DFT results

When GaBa₂Se₄ (P2₁/c) is calculated with r2SCAN+rVV10, the energy above hull is 0.0 meV/atom, the cohesive energy is 4.30 eV/atom and the density is 5.16 g/cm³. When Cs5LiFe2F12 (R-3m) is calculated with r2SCAN+U, the magnetic moment is 0.0 μB/atom. We ran r2SCAN+rVV10 on PuCa₂SrTe₄ (P2/m) and found that its mean Bader charge (Sr) is 1.45 e, its mean Bader charge (Ca) is 1.46 e, its mean Bader charge (Pu) is 1.40 e and its mean Bader charge (Te) is -1.45 e. We ran r²SCAN on apatite-type V₃Pb₅O₁₂F and found that its electrons per atom (filled shells, O 2p) is 4.8, its band centre from the valence band top (filled shells, O 2p) is -2.42 eV, its electrons per atom (filled shells, F 2p) is 5.6 and its band centre from the valence band top (filled shells, F 2p) is -2.90 eV. When CuBiO₂ (C2/m) is calculated with r²SCAN, the distance to the next valence band is 0.03 eV. We ran r²SCAN on CuRh₃Sc₄ (P4/mmm) and found that its formation energy is -0.9 eV/atom. We ran r2SCAN+U on α-MnMoO4-type chromium(III) vanadate and found that its largest spin moment within a sphere is 2.34 μB. Experimentally, CrVO4 (CrVO4 type, Cmcm) has an ordered moment of 2.1 μB (for Cr, neutron diffraction). We ran r2SCAN + SOC on C₃HClS₃ (P2₁/c) and found that its valence spin splitting is 0.00 meV, its valence spin splitting coefficient α is 0.00 eV Å, its conduction spin splitting is 0.00 meV and its conduction spin splitting coefficient α is 0.00 eV Å.